Simulation summary

DFT-PBE run on calcium lutetium telluride (CaLu2Te4) in R-3m, #166 finished: formation energy = -1.37 eV/atom
DFT-HSE06 run on Ba2Sr(O2)3 in Immm, #71 finished: magnetic moment = 0.00 μB/atom
r²SCAN+rVV10 run on europium iron phosphide (Eu2FeP2) in P-3m1, #164 finished: theoretical band gap = 0.00 eV
PBEsol+DMFT at 600 K run on Li3CaMnN3 in R-3, double counting: following, kelvin: 600 finished: magnetic ions' share of the states at the poorer edge of the gap by DMFT, taken as 0 if there is no gap or a wide band sets it = 54 %
r²SCAN+rVV10 run on Nb2Se3S in P3m1 (remark: the magnetic order is undecided) finished: largest atomic moment = 0.53 μB, magnetisation = 0.15 T, size of the spin polarisation at Fermi level = 62 %, lead of parallel spins over the best other order = 2 meV per magnetic atom
DFT-r2SCAN run on barium rhodium silicide (BaRh2Si2) in I4/mmm, #139 finished: bulk modulus = 77 GPa
DFT-r2SCAN run on Na3Li2AlSi2O8 in Cmce, #64 finished: density = 2.68 g/cm³, energy above competing phases = 4 meV/atom, cohesive energy = 5.32 eV/atom [experimental value: density 2.666 g/cm³ (orthorhombic, powder, X-ray density)]
r²SCAN+rVV10 run on cesium sodium vanadium telluride (Cs2NaVTe4) in C2, #5 finished: density = 4.22 g/cm³, energy above competing phases = 71 meV/atom, cohesive energy = 3.07 eV/atom
DFT-PBEsol run on calcium manganese nitride (CaMnN2) in I-42d, #122 finished: theoretical band gap = 0.00 eV
DFT-r2SCAN run on SiPN3 in Pna2_1, #33 finished: volume = 11.2 Å³/atom
r²SCAN+rVV10 run on HgAu2S2 in I-42d finished: density = 8.39 g/cm³, cohesive energy = 2.99 eV/atom
r²SCAN+rVV10 run on α-NaAlO2 in R-3m, #166 finished: formation energy = -2.84 eV/atom [experimental value: NaAlO2 (Pna21): formation enthalpy -273 kcal/mol, or -2.96 eV/atom (298 K)]